Relaxed structures from a DFT study of Zr on Si's site at the Frank partial of interstitial type in Si (Fd-3m)

They can include metastable forms and reference structures, such as a clean host or a free molecule. Learned potentials proposed many of the starting structures, and made any amorphous part.

The defect in the dipole's cell (Si623Zr, charge +2), relaxed in r2SCAN:
624
Lattice="20.0514 -20.3168 -0.0005 20.2121 20.3168 -0.0013 0 0 15.3992" pbc="T T T"
Si 25.365 -12.4 0.016
Si 25.381 -10.057 0.049
Si 18.663 -9.753 0.015
Si 14.139 -9.144 0.003
Si 20.913 -9.009 0.033
Si 14.148 -6.755 0.04
Si 25.578 6.788 0.023
Si 18.807 9.022 0.033
Si 21.055 9.772 0.011
Si 14.331 10.048 0.05
Si 14.342 12.391 0.013
Si 16.611 12.981 0.001
Si 27.666 -9.535 0.09
Si 27.662 -7.153 0.098
Si 20.935 -6.657 0.07
Si 29.931 -6.596 0.1
Si 23.216 -5.976 0.086
Si 16.385 -5.888 0.062
Si 29.962 -4.206 0.108
Si 23.258 -3.599 0.121
Si 16.394 -3.51 0.111
Si 25.551 -2.899 0.137
Si 11.806 -2.807 0.117
Si 18.675 -2.734 0.117
Si 21.056 2.751 0.113
Si 27.946 2.862 0.074
Si 23.338 3.533 0.096
Si 16.465 3.602 0.129
Si 23.345 5.914 0.053
Si 16.507 5.978 0.09
Si 9.785 6.552 0.123
Si 18.786 6.671 0.068
Si 12.051 7.131 0.109
Si 12.048 9.512 0.089
Si 25.502 -0.472 0.245
Si 18.724 -0.363 0.179
Si 21.002 0.379 0.173
Si 14.176 2.892 0.159
Si 9.764 4.156 0.171
Si 27.803 0.14 0.321
Si 14.182 0.473 0.272
Si 11.918 -0.294 0.424
Si 8.291 -1.336 1.471
Si 6.002 -1.137 1.6
Si 33.563 -0.934 1.716
Si 5.936 1.124 1.657
Zr 29.983 1.681 1.699
Si 3.823 1.953 1.744
Si 37.758 1.981 1.746
Si 22.07 18.349 1.738
Si 19.701 -19.145 1.76
Si 17.573 -15.994 1.847
Si 6.388 -4.766 1.839
Si 8.505 -3.63 1.838
Si 35.699 -1.841 1.766
Si 33.003 1.362 1.799
Si 31.532 3.773 1.824
Si 33.537 4.95 1.847
Si 22.126 16.008 1.836
Si 19.922 19.163 1.762
Si 24.122 -16.066 1.872
Si 19.768 -15.2 1.861
Si 26.448 -13.259 1.94
Si 13.142 -13.078 1.874
Si 19.765 -12.868 1.899
Si 15.327 -12.171 1.894
Si 22.001 -12.143 1.918
Si 15.308 -9.826 1.926
Si 10.826 -9.555 1.891
Si 17.534 -8.992 1.945
Si 10.868 -7.177 1.886
Si 33.325 -4.75 1.882
Si 35.586 -4.175 1.875
Si 6.367 4.733 1.897
Si 28.857 7.227 1.885
Si 22.206 9.033 1.938
Si 28.908 9.61 1.885
Si 24.434 9.888 1.916
Si 17.708 12.159 1.916
Si 24.439 12.247 1.883
Si 19.941 12.889 1.895
Si 13.256 13.242 1.935
Si 26.621 13.224 1.862
Si 19.93 15.221 1.856
Si 28.748 -10.453 2.019
Si 22.025 -9.806 1.956
Si 24.302 -9.184 1.977
Si 31.008 -7.515 2.02
Si 24.326 -6.817 2.007
Si 17.54 -6.636 1.984
Si 26.612 -6.208 2.027
Si 12.991 -6.019 1.969
Si 19.803 -5.871 1.999
Si 12.976 -3.585 2.032
Si 19.831 -3.51 2.037
Si 22.121 -2.786 2.049
Si 15.239 -2.731 2.043
Si 24.492 2.744 2.025
Si 19.901 3.532 2.034
Si 26.759 3.623 1.996
Si 19.929 5.895 1.996
Si 26.741 6.064 1.95
Si 13.118 6.2 2.038
Si 22.192 6.671 1.975
Si 15.398 6.822 2.012
Si 8.702 7.485 2.034
Si 15.419 9.185 1.977
Si 17.692 9.821 1.954
Si 10.964 10.425 2.017
Si 26.657 -3.794 2.055
Si 28.969 -3.232 2.079
Si 22.142 -0.411 2.106
Si 17.583 0.424 2.112
Si 17.611 2.799 2.056
Si 10.799 3.152 2.131
Si 13.079 3.794 2.075
Si 15.313 -0.337 2.169
Si 24.412 0.353 2.152
Si 28.916 -0.809 2.311
Si 10.875 0.716 2.425
Si 8.816 -0.066 3.334
Si 31.09 0.071 3.385
Si 5.021 -1.927 3.546
Si 34.519 1.96 3.525
Si 36.702 1.188 3.634
Si 7.138 1.594 3.578
Si 20.725 -18.342 3.687
Si 32.587 -1.678 3.692
Si 2.864 -1.159 3.652
Si 36.801 -1.123 3.671
Si 2.815 1.154 3.667
Si 30.087 4.166 3.743
Si 18.893 18.365 3.68
Si 20.838 -16.001 3.781
Si 23.055 -15.266 3.8
Si 16.519 -15.209 3.789
Si 23.086 -12.952 3.84
Si 16.456 -12.887 3.819
Si 18.668 -12.086 3.831
Si 11.973 -10.199 3.821
Si 9.715 -6.53 3.801
Si 5.181 -4.216 3.754
Si 9.73 -4.141 3.787
Si 32.268 -3.953 3.833
Si 7.449 3.876 3.819
Si 34.573 4.25 3.801
Si 30.035 6.576 3.773
Si 32.155 7.756 3.804
Si 25.596 9.183 3.842
Si 27.754 10.254 3.811
Si 21.056 12.114 3.822
Si 27.795 12.62 3.792
Si 23.268 12.92 3.804
Si 16.614 12.975 3.83
Si 23.225 15.242 3.765
Si 16.63 15.297 3.783
Si 18.85 16.021 3.774
Si 25.366 -12.399 3.865
Si 25.382 -10.055 3.9
Si 18.67 -9.746 3.868
Si 27.668 -9.533 3.941
Si 14.139 -9.143 3.855
Si 20.919 -9.003 3.885
Si 14.148 -6.754 3.892
Si 20.941 -6.651 3.92
Si 23.223 -5.969 3.936
Si 16.386 -5.888 3.913
Si 27.983 2.837 3.899
Si 23.341 3.535 3.945
Si 23.345 5.915 3.902
Si 16.507 5.978 3.94
Si 18.785 6.671 3.918
Si 25.58 6.787 3.877
Si 18.807 9.023 3.881
Si 12.048 9.513 3.941
Si 21.055 9.772 3.86
Si 14.332 10.048 3.901
Si 14.343 12.392 3.864
Si 27.663 -7.15 3.954
Si 29.931 -6.59 3.963
Si 29.955 -4.196 4.01
Si 23.267 -3.592 3.969
Si 16.395 -3.51 3.961
Si 25.565 -2.896 3.989
Si 11.805 -2.807 3.967
Si 18.676 -2.733 3.966
Si 18.725 -0.363 4.029
Si 21.004 0.38 4.022
Si 21.058 2.751 3.96
Si 14.176 2.892 4.008
Si 16.465 3.603 3.978
Si 9.763 4.156 4.021
Si 9.785 6.552 3.974
Si 12.05 7.132 3.959
Si 25.585 -0.475 4.069
Si 14.18 0.473 4.122
Si 27.897 0.265 4.183
Si 11.915 -0.293 4.274
Si 8.286 -1.335 5.322
Si 31.449 1.378 5.408
Si 5.997 -1.138 5.451
Si 5.931 1.124 5.508
Si 33.729 1.167 5.513
Si 19.69 -19.143 5.598
Si 35.866 -1.953 5.619
Si 33.771 -1.099 5.593
Si 3.818 1.952 5.595
Si 37.745 1.989 5.577
Si 22.062 18.351 5.584
Si 19.91 19.162 5.605
Si 24.121 -16.067 5.722
Si 17.586 -15.988 5.709
Si 19.778 -15.2 5.716
Si 13.106 -13.175 5.728
Si 15.29 -12.209 5.745
Si 10.823 -9.556 5.744
Si 10.866 -7.178 5.737
Si 6.387 -4.764 5.689
Si 35.639 -4.252 5.729
Si 8.504 -3.629 5.689
Si 31.239 3.675 5.697
Si 6.366 4.732 5.747
Si 33.343 4.82 5.704
Si 28.875 7.201 5.725
Si 28.912 9.591 5.725
Si 24.439 12.246 5.732
Si 19.943 12.886 5.743
Si 26.62 13.226 5.712
Si 19.932 15.218 5.702
Si 22.126 16.009 5.684
Si 26.448 -13.259 5.79
Si 19.769 -12.868 5.752
Si 22.003 -12.144 5.769
Si 15.293 -9.854 5.777
Si 22.025 -9.808 5.807
Si 24.3 -9.186 5.827
Si 17.522 -9.006 5.795
Si 17.535 -6.645 5.833
Si 12.989 -6.019 5.82
Si 19.8 -5.876 5.848
Si 33.353 -4.761 5.768
Si 19.93 5.895 5.844
Si 26.755 6.042 5.792
Si 22.193 6.671 5.824
Si 22.206 9.033 5.787
Si 15.42 9.185 5.828
Si 17.692 9.824 5.801
Si 24.435 9.888 5.765
Si 17.708 12.164 5.76
Si 13.265 13.234 5.798
Si 28.749 -10.452 5.87
Si 31.013 -7.513 5.878
Si 24.321 -6.821 5.859
Si 26.602 -6.211 5.881
Si 26.641 -3.802 5.911
Si 12.975 -3.585 5.882
Si 19.831 -3.512 5.885
Si 22.123 -2.786 5.897
Si 15.238 -2.731 5.893
Si 22.165 -0.411 5.939
Si 24.512 2.743 5.861
Si 17.612 2.799 5.904
Si 19.903 3.532 5.882
Si 26.785 3.6 5.851
Si 13.08 3.794 5.924
Si 13.119 6.199 5.887
Si 15.399 6.822 5.862
Si 8.701 7.486 5.883
Si 10.965 10.426 5.869
Si 28.922 -3.171 5.955
Si 15.313 -0.337 6.018
Si 24.448 0.347 5.978
Si 17.583 0.424 5.96
Si 10.798 3.151 5.981
Si 28.866 -0.727 6.24
Si 10.87 0.715 6.276
Si 8.809 -0.065 7.186
Si 30.879 0.055 7.219
Si 5.014 -1.929 7.397
Si 7.125 1.593 7.433
Si 20.712 -18.344 7.537
Si 32.551 -1.595 7.488
Si 2.854 -1.161 7.504
Si 36.844 -1.139 7.547
Si 2.804 1.153 7.517
Si 36.807 1.174 7.527
Si 34.661 1.956 7.476
Si 18.927 18.353 7.549
Si 20.841 -16.004 7.636
Si 16.488 -15.212 7.629
Si 5.181 -4.218 7.605
Si 9.729 -4.141 7.637
Si 29.984 4.183 7.627
Si 34.533 4.25 7.621
Si 27.796 12.613 7.638
Si 23.225 15.241 7.615
Si 18.866 16.01 7.63
Si 23.058 -15.269 7.652
Si 23.087 -12.954 7.691
Si 16.449 -12.892 7.666
Si 25.366 -12.399 7.716
Si 18.662 -12.091 7.679
Si 11.971 -10.212 7.669
Si 25.383 -10.056 7.75
Si 18.664 -9.751 7.717
Si 14.132 -9.149 7.704
Si 20.913 -9.007 7.734
Si 14.147 -6.759 7.74
Si 9.714 -6.531 7.652
Si 32.262 -3.886 7.673
Si 7.447 3.874 7.669
Si 23.351 5.911 7.748
Si 30.012 6.572 7.652
Si 25.587 6.779 7.721
Si 32.14 7.742 7.651
Si 18.808 9.024 7.73
Si 25.598 9.175 7.688
Si 21.058 9.771 7.711
Si 27.757 10.245 7.655
Si 21.056 12.113 7.673
Si 14.349 12.384 7.724
Si 23.269 12.918 7.655
Si 16.624 12.953 7.692
Si 16.653 15.267 7.656
Si 27.668 -9.532 7.791
Si 27.664 -7.15 7.803
Si 20.935 -6.656 7.77
Si 29.929 -6.574 7.811
Si 23.215 -5.973 7.786
Si 16.383 -5.891 7.762
Si 29.951 -4.176 7.85
Si 23.257 -3.597 7.82
Si 16.395 -3.512 7.809
Si 25.544 -2.894 7.842
Si 11.805 -2.807 7.817
Si 18.676 -2.735 7.814
Si 21.064 2.751 7.804
Si 27.933 2.818 7.793
Si 23.349 3.53 7.787
Si 16.467 3.603 7.828
Si 16.509 5.978 7.79
Si 9.783 6.55 7.824
Si 18.788 6.672 7.767
Si 12.05 7.129 7.809
Si 12.049 9.508 7.79
Si 14.333 10.043 7.754
Si 25.539 -0.471 7.945
Si 18.732 -0.364 7.87
Si 21.014 0.379 7.859
Si 14.178 2.892 7.858
Si 9.761 4.154 7.871
Si 14.18 0.473 7.97
Si 11.915 -0.294 8.123
Si 27.796 0.297 8.073
Si 8.279 -1.337 9.171
Si 31.378 1.358 9.191
Si 5.989 -1.138 9.302
Si 33.734 -1.108 9.42
Si 5.913 1.123 9.364
Si 33.66 1.154 9.362
Si 22.071 18.348 9.447
Si 19.72 -19.146 9.477
Si 17.572 -15.988 9.548
Si 6.387 -4.773 9.541
Si 8.502 -3.631 9.539
Si 35.839 -1.946 9.469
Si 3.794 1.949 9.455
Si 37.786 1.986 9.475
Si 31.213 3.659 9.522
Si 33.323 4.803 9.544
Si 22.132 16.006 9.538
Si 19.921 19.16 9.477
Si 24.121 -16.072 9.574
Si 19.767 -15.202 9.562
Si 26.447 -13.261 9.64
Si 13.099 -13.189 9.57
Si 19.765 -12.871 9.6
Si 15.281 -12.216 9.591
Si 22 -12.147 9.618
Si 15.288 -9.86 9.625
Si 10.821 -9.56 9.59
Si 17.517 -9.01 9.644
Si 10.865 -7.182 9.586
Si 33.341 -4.741 9.6
Si 35.631 -4.248 9.574
Si 6.366 4.73 9.597
Si 28.853 7.223 9.582
Si 22.209 9.031 9.638
Si 28.903 9.6 9.585
Si 24.44 9.882 9.616
Si 17.713 12.152 9.621
Si 24.44 12.242 9.583
Si 19.946 12.883 9.597
Si 13.26 13.248 9.642
Si 26.625 13.214 9.565
Si 19.939 15.214 9.56
Si 28.748 -10.454 9.719
Si 22.02 -9.812 9.656
Si 24.296 -9.19 9.676
Si 31.012 -7.516 9.718
Si 24.315 -6.827 9.707
Si 17.531 -6.65 9.682
Si 26.595 -6.216 9.728
Si 12.989 -6.021 9.668
Si 19.793 -5.88 9.697
Si 12.976 -3.587 9.731
Si 19.824 -3.517 9.735
Si 22.111 -2.79 9.747
Si 15.24 -2.732 9.742
Si 24.489 2.744 9.725
Si 19.909 3.532 9.73
Si 26.747 3.606 9.702
Si 19.934 5.897 9.695
Si 26.741 6.045 9.654
Si 13.119 6.198 9.737
Si 22.2 6.668 9.674
Si 15.399 6.82 9.713
Si 8.7 7.484 9.733
Si 15.421 9.183 9.681
Si 17.695 9.817 9.656
Si 10.965 10.424 9.715
Si 26.631 -3.81 9.756
Si 28.908 -3.175 9.8
Si 22.135 -0.413 9.797
Si 24.398 0.348 9.838
Si 17.588 0.423 9.805
Si 17.617 2.799 9.753
Si 10.799 3.15 9.83
Si 13.08 3.793 9.774
Si 15.316 -0.338 9.865
Si 28.823 -0.735 10.068
Si 10.874 0.714 10.124
Si 8.814 -0.065 11.03
Si 30.838 0.072 11.037
Si 5.016 -1.928 11.252
Si 32.514 -1.582 11.326
Si 7.133 1.594 11.274
Si 34.6 1.946 11.329
Si 20.692 -18.347 11.43
Si 2.856 -1.16 11.366
Si 36.811 -1.138 11.403
Si 2.791 1.153 11.391
Si 36.756 1.175 11.388
Si 18.901 18.358 11.408
Si 20.836 -16.006 11.482
Si 23.054 -15.271 11.499
Si 16.481 -15.217 11.473
Si 23.083 -12.957 11.54
Si 16.444 -12.896 11.51
Si 18.657 -12.094 11.527
Si 11.97 -10.216 11.514
Si 9.715 -6.533 11.501
Si 5.18 -4.218 11.456
Si 9.73 -4.142 11.486
Si 32.255 -3.879 11.516
Si 7.448 3.875 11.518
Si 29.982 4.177 11.457
Si 34.526 4.244 11.456
Si 30.013 6.565 11.49
Si 32.139 7.738 11.493
Si 25.599 9.177 11.548
Si 27.762 10.237 11.522
Si 21.056 12.112 11.526
Si 27.799 12.608 11.499
Si 23.269 12.918 11.505
Si 16.62 12.959 11.542
Si 23.224 15.241 11.47
Si 16.647 15.273 11.503
Si 18.86 16.014 11.48
Si 25.363 -12.403 11.565
Si 25.379 -10.06 11.598
Si 18.661 -9.754 11.565
Si 27.664 -9.537 11.639
Si 14.131 -9.151 11.552
Si 20.909 -9.011 11.583
Si 27.659 -7.157 11.648
Si 14.146 -6.761 11.589
Si 20.931 -6.661 11.619
Si 23.209 -5.979 11.635
Si 16.382 -5.892 11.611
Si 27.93 2.802 11.621
Si 23.341 3.533 11.647
Si 23.35 5.912 11.606
Si 16.509 5.976 11.64
Si 18.788 6.671 11.619
Si 25.587 6.782 11.58
Si 18.808 9.024 11.586
Si 12.049 9.51 11.638
Si 21.058 9.771 11.561
Si 14.331 10.05 11.602
Si 14.343 12.395 11.569
Si 29.927 -6.592 11.65
Si 29.948 -4.205 11.676
Si 23.248 -3.604 11.668
Si 16.394 -3.513 11.66
Si 25.533 -2.905 11.686
Si 11.806 -2.808 11.666
Si 18.674 -2.736 11.666
Si 18.722 -0.364 11.725
Si 20.998 0.379 11.717
Si 21.058 2.751 11.663
Si 14.179 2.892 11.707
Si 16.468 3.601 11.677
Si 9.763 4.154 11.721
Si 9.784 6.551 11.673
Si 12.05 7.13 11.658
Si 25.511 -0.483 11.785
Si 14.184 0.473 11.819
Si 27.76 0.274 11.904
Si 11.918 -0.294 11.971
Si 8.291 -1.335 13.019
Si 31.296 1.332 13.045
Si 6.002 -1.138 13.15
Si 5.937 1.123 13.208
Si 33.586 1.173 13.24
Si 35.789 -1.931 13.327
Si 33.676 -1.089 13.275
Si 3.825 1.952 13.299
Si 31.229 3.644 13.334
Si 22.055 18.353 13.3
Si 19.9 19.163 13.332
Si 19.642 -19.143 13.356
Si 24.121 -16.067 13.423
Si 17.572 -15.996 13.387
Si 19.767 -15.207 13.408
Si 13.101 -13.184 13.413
Si 19.761 -12.875 13.448
Si 15.283 -12.214 13.437
Si 10.825 -9.56 13.438
Si 10.867 -7.181 13.435
Si 6.388 -4.765 13.389
Si 33.337 -4.731 13.444
Si 35.624 -4.238 13.42
Si 8.505 -3.629 13.387
Si 37.677 1.98 13.368
Si 6.367 4.733 13.447
Si 33.33 4.81 13.381
Si 28.886 7.182 13.449
Si 24.439 12.247 13.433
Si 19.941 12.888 13.448
Si 26.621 13.225 13.413
Si 19.928 15.22 13.413
Si 22.123 16.01 13.39
Si 26.448 -13.259 13.489
Si 21.996 -12.151 13.467
Si 15.29 -9.858 13.474
Si 22.017 -9.816 13.504
Si 24.291 -9.196 13.525
Si 17.518 -9.009 13.493
Si 17.532 -6.649 13.532
Si 12.99 -6.02 13.517
Si 19.795 -5.879 13.548
Si 26.764 3.601 13.524
Si 19.93 5.894 13.546
Si 26.753 6.043 13.512
Si 22.193 6.67 13.524
Si 22.206 9.032 13.489
Si 15.42 9.185 13.527
Si 28.918 9.578 13.451
Si 17.691 9.826 13.509
Si 24.434 9.888 13.466
Si 17.706 12.166 13.476
Si 13.256 13.256 13.491
Si 28.749 -10.453 13.568
Si 31.012 -7.518 13.563
Si 24.309 -6.835 13.555
Si 26.587 -6.229 13.576
Si 26.618 -3.828 13.597
Si 12.976 -3.586 13.581
Si 19.825 -3.517 13.587
Si 28.898 -3.23 13.615
Si 22.114 -2.79 13.599
Si 15.239 -2.731 13.592
Si 22.13 -0.414 13.65
Si 24.494 2.739 13.582
Si 17.611 2.798 13.606
Si 19.901 3.531 13.583
Si 13.081 3.794 13.623
Si 13.119 6.2 13.586
Si 15.4 6.821 13.561
Si 8.701 7.485 13.583
Si 10.965 10.423 13.564
Si 15.314 -0.338 13.718
Si 24.396 0.346 13.685
Si 17.583 0.423 13.66
Si 10.8 3.151 13.68
Si 28.813 -0.822 13.834
Si 10.877 0.715 13.973
Si 8.82 -0.066 14.882
Si 30.701 0.083 14.933
Si 5.024 -1.927 15.097
Si 7.141 1.594 15.127
Si 20.726 -18.343 15.246
Si 32.434 -1.541 15.184
Si 2.867 -1.16 15.205
Si 2.816 1.153 15.22
Si 20.836 -16.002 15.331
Si 23.054 -15.267 15.35
Si 16.503 -15.224 15.316
Si 9.715 -6.531 15.35
Si 5.181 -4.216 15.305
Si 9.731 -4.141 15.335
Si 36.777 -1.121 15.253
Si 36.594 1.186 15.293
Si 34.367 1.927 15.302
Si 30.091 4.145 15.327
Si 34.549 4.231 15.277
Si 32.159 7.754 15.344
Si 27.795 12.618 15.341
Si 23.225 15.243 15.316
Si 18.844 16.023 15.332
Si 18.874 18.369 15.26
Si 23.085 -12.953 15.39
Si 16.444 -12.898 15.357
Si 18.658 -12.095 15.376
Si 11.973 -10.199 15.366
Si 32.263 -3.854 15.363
Si 7.45 3.876 15.368
Si 30.049 6.565 15.391
Si 25.595 9.183 15.393
Si 27.755 10.251 15.36
Si 21.055 12.114 15.374
Si 23.268 12.92 15.354
Si 16.625 15.304 15.366
